According to r²SCAN, a neutral missing Sn atom (VSn) in SnAg<sub>2</sub>Ba<sub>5</sub> [Fmmm] (32-atom host supercell) has an electronic density of states near the Fermi level (within about 0.4 eV) of 0.932 states/eV per atom.
At the r²SCAN level, FeCa<sub>3</sub>N<sub>3</sub>(110) [Cmcm] (slab thickness = 12.8 Å) shows a surface formation energy of 1.50 J/m2.
According to vdW-DF, a neutral Cu vacancy in Ag2CuAl [P2/m] (32-atom cell, from the pure elements) (remark: doubtful: it includes the strain energy of another functional's geometry) has a formation enthalpy of 0.36 eV.
According to DFT-LDA, PbCs<sub>2</sub>SbH [P2<sub>1</sub>/m] (remark: doubtful: the gap is so narrow that the bands may be crossed or inverted) has a calculated E<sub>g</sub> (direct) of 0.147 eV.
At the GGA-PBEsol level, Zn<sub>5</sub>Au<sub>2</sub>Co [I4/mmm] shows a C<sub>33</sub> of 155.2 GPa, a C<sub>44</sub> of 65.45 GPa, a Poisson's ratio (Hill) of 0.365, a longitudinal sound velocity v<sub>l</sub> (polycrystalline) of 4.098 km/s, a transverse elastic wave velocity in the polycrystal of 1.890 km/s and a Debye temperature from elastic wave velocities of 263.6 K.
At the r²SCAN level, Cd<sub>3</sub>Mg<sub>2</sub>Te<sub>5</sub>(100) [C2] (slab thickness = 5.1 Å) shows a mean NN distance of 2.724 Å, a slab thickness between the outermost nuclei of 4.152 Å and a closest atom–atom distance of 2.678 Å.
According to r²SCAN, InAgTi(100) [C2/m] (slab thickness = 21.4 Å) has a magnetic moment per atom of 0.39 μB/atom.
At the r2SCAN+rVV10 level, a neutral Ru vacancy in Zr4Ru [I4/m] (25-atom cell) shows an electronic density of states near the Fermi level (within about 0.4 eV) of 1.035 states/eV per atom.
According to GGA-PBEsol, Au replacing Cu (AuCu) in CuSrGe [P2<sub>1</sub>3] (substituted fraction x = 1/8) (remark: doubtful: the average over energy may be far from the value at the Fermi level itself, and can even change the other way) has an electronic density of states near the Fermi level (within about 0.4 eV) of 0.468 states/eV per atom.
At the SOGGA level, a neutral Te-on-Pd antisite (12-fold site) in a sheet of Pd5SnTe2 (32-atom cell) shows an electronic density of states near the Fermi level (within about 0.4 eV) of 0.589 states/eV per atom.
At the PBEsol+DMFT level, Mn replacing Ag (MnAg) in Ag<sub>3</sub>NO<sub>3</sub>Se [R3c] (substituted fraction x = 1/12) shows a largest lasting magnetic moment of any d shell in the paramagnetic regime of 4.805 μ_B and a largest instantaneous d-electron local moment of 4.825 μ_B.
At the GGA-PBEsol level, O substituting for N in Co3GaN [R-3m] (1 in 7) shows an electronic density of states near the Fermi level (within about 0.4 eV) of 0.796 states/eV per atom, a spin polarization P close to the Fermi level of -33.09 %, a net spin magnetic moment per cell of 17.01 μ_B and a maximum local spin moment of 0.849 μ_B.